Q: What does r2SCAN meta-GGA give for the Ti-Co-Cu-Ir compound TiCoCuIr [F4̄3m] (remark: doubtful)?
A: The density is 11.40 g/cm³, the mean distance to the nearest neighbour is 2.579 Å, the lattice constant a is 5.955 Å and the mean distance from the Ir site to its 8 nearest neighbours is 2.579 Å.